orthorhombic Al3EuIn (Imma, No. 74) by PBE+U => magnetic moment 0.00 Bohr magnetons per atom
FePO4 (Cmcm) by LDA => magnetic moment 0.77 Bohr magnetons per atom
L10 MnNi (P4/mmm, No. 123), at 3 GPa by r2SCAN => magnetic moment 0.00 Bohr magnetons per atom
CdCu2O3 (P3m1) by PBE => magnetic moment 0.19 Bohr magnetons per atom
orthorhombic AgAs2BaFe (F222, No. 22) by PBE => magnetic moment 0.00 Bohr magnetons per atom
CeB6 (Pm-3m), +1% uniaxial strain along [111], other dimensions held by PBE => magnetic moment 0.12 Bohr magnetons per atom
Mn2NiCuSb2 (R3m) by PBE => magnetic moment 1.46 Bohr magnetons per atom
L21 CoCu2Sn by LDA => magnetic moment 0.21 Bohr magnetons per atom
trigonal Co2NiRu3 (P-3m1, No. 164) by revPBE => magnetic moment 0.50 Bohr magnetons per atom
monoclinic CoPt2RuSi4 (Pm, No. 6), at 1.5 GPa by r2SCAN => magnetic moment 0.03 Bohr magnetons per atom
tetragonal Fe13Ni3 (P4/mmm, No. 123) by PBEsol => magnetic moment 2.12 Bohr magnetons per atom
orthorhombic B2FeNi (Amm2, No. 38), -2.4% uniaxial strain along [010] by PBE => magnetic moment 0.23 Bohr magnetons per atom